Calculated properties

## Mg6AsP2Br3 [R32, #155]
AM05 results
Mg2PBr–Mg2AsBr mixing energy (P-6m2 endmembers as reference): -0.946 meV per atom